Simulation summary

Formula	Symmetry	System	Theory	Remark	Result
tantalum mononitride	P-6m2	free-standing (10-10) nanofilm (thickness 0.76 nm), 6 atomic layers, unlike faces with the top one Ta-terminated	RPBE on rescaled r²SCAN geometries	-	density of states at the Fermi level 0.343 states/(eV atom)
ruthenium metal	P6_3/mmc	free-standing [10-10] NW (diameter 0.86 nm), 20 atoms per repeat	RPBE on rescaled r²SCAN geometries	functionals differ widely on its moments	density of states at the Fermi level 1.64 states/(eV atom)
titanium disilicide	Fddd	free-standing (001) nanofilm (thickness 2.34 nm), with a the shortest axis and c the longest, 11 atomic layers	DFT (r2SCAN)	-	density of states at the Fermi level 0.427 states/(eV atom)
molybdenum disilicide	I4/mmm	free-standing [001] NW (diameter 1.28 nm), 75 atoms per repeat, as Mo25Si50	PBEsol on rescaled r²SCAN geometries	functionals differ widely on its moments; its moments gain little, and may vanish with more k-points	density of states at the Fermi level 0.367 states/(eV atom)
elemental silver	Fm-3m	free-standing [100] NW (diameter 0.87 nm), 14 atoms per repeat	RPBE on rescaled r²SCAN geometries	-	density of states at the Fermi level 0.516 states/(eV atom)
platinum	Fm-3m	free-standing [100] NW (diameter 0.86 nm), 15 atoms per repeat	r²SCAN on rescaled PBEsol geometries	-	density of states at the Fermi level 1.26 states/(eV atom)
rhodium metal	Fm-3m	free-standing (100) nanofilm (thickness 0.76 nm), 4 atomic layers, with 6.9 N atoms/nm² adsorbed in an ordered layer on the top face	RPBE on rescaled r²SCAN geometries	-	density of states at the Fermi level (per atom of the conductor) 1.59 states/(eV atom)
Al1 Pt1	P2_13	chemical (antisite) disorder, long-range order parameter 0.75, where 1 is ordered and 0 random	r²SCAN on PBEsol geometries	-	density of states at the Fermi level 0.27 states/(eV atom); energy above the perfect crystal 0.209 eV/atom
gold	Fm-3m	free-standing (100) nanofilm (thickness 3.1 nm), 15 atomic layers	DFT (r2SCAN)	-	density of states at the Fermi level 0.275 states/(eV atom)
W2N	I41/amd	randomly placed O atoms on N sites, 6.2 per 100 lattice sites, or 19% of the N sites	DFT (PBEsol)	-	density of states at the Fermi level 0.58 states/(eV atom)
TiC	Fm-3m	randomly placed Si atoms on Ti sites, 12.0 per 100 lattice sites, or 24% of the Ti sites	DFT (PBEsol)	-	density of states at the Fermi level 0.17 states/(eV atom)
nickel monoaluminide	Pm-3m	free-standing (110) nanofilm (thickness 1.21 nm), 6 atomic layers, with 8.6 H atoms/nm² adsorbed in an ordered layer on the top face	PBEsol on rescaled r²SCAN geometries	-	density of states at the Fermi level (per atom of the conductor) 0.423 states/(eV atom)